Calculated properties

Within G0W0@ωB97X-D3(BJ)//ωB97X-D3(BJ), gaseous InH2(SiMe3) (name: dihydrido(trimethylsilyl)indium) (remark: not checked against measurements) is found to have an ionisation energy of occupied level 2, counted from the highest, degenerate levels grouped of 10.1 eV, an ionisation energy of occupied level 3, counted from the highest, degenerate levels grouped of 11.0 eV, an ionisation energy of occupied level 4, counted from the highest, degenerate levels grouped of 13.5 eV, an ionisation energy of occupied level 5, counted from the highest, degenerate levels grouped of 13.8 eV, an ionisation energy of occupied level 6, counted from the highest, degenerate levels grouped of 14.4 eV and an ionisation energy of occupied level 7, counted from the highest, degenerate levels grouped of 14.7 eV.